First-principles data

Calculations on Ti on Ge's site in alpha-quartz GeO2 in P3121 (net spin 1 μB at charge +1 and 0 μB at charge 0) with DD-r2SCAN (remark: the same atoms are lower as another defect) yield a (+1/0) defect level above the top of the valence band of 1.49 eV and a (+1/0) defect level below the bottom of the conduction band of 6.33 eV.